RPBE at r2SCAN's lattice run on 4H-SiC, C_Si-v_Si associate, 4H structure, net charge -2, Cs-symmetric geometry (remark: the ground state's spin is unsure; further local modes may be missing) finished: bond length C-C (the shortest at the defect) = 1.568 Å